When a Ga atom (bonded to 4 O; 3.22 Å from the defect) at interstitial H (charge +1; as a hydroxyl; nearest metals Zn at 2.3 Å, In at 2.6 Å, Ga at 2.8 Å, Zn at 2.9 Å and Ga at 2.9 Å) in amorphous In-Ga-Zn-O (In:Ga:Zn = 1:3:2) is calculated with r2SCAN meta-GGA (remark: not checked against measurements; a learned potential made the glass; includes a lasting rearrangement of the glass; without the cell's charged background, about 0.2 eV higher per unit of positive charge; with the core hole its sign may differ), the initial-state Ga 1s binding-energy shift (relative to its element's mean in the defect-free film) is 0.04 eV and the initial-state Ga 1s binding-energy shift (relative to the same atom without the defect) is -0.07 eV.
When one Si atom on free-standing graphene with a four-atom hole (one C and its three neighbours) is calculated with transition-state theory on r2SCAN+rVV10 (remark: not checked against measurements; bonds of the sheet break open; only between two bound sites, not for getting free; leaving the opening costs more; rough, by a factor of ten or more; no tunnelling), the log10 of the rate of crossing the barrier through the sheet in s⁻¹ (from where it lands, 25 °C) is 0.3, the log10 of the prefactor for crossing the barrier through the sheet in s⁻¹ (from where it lands, 25 °C) is 12.5, the log10 of the rate of crossing the barrier through the sheet in s⁻¹ (from where it lands, 400 °C) is 7.1 and the log10 of the prefactor for crossing the barrier through the sheet in s⁻¹ (from where it lands, 400 °C) is 12.5.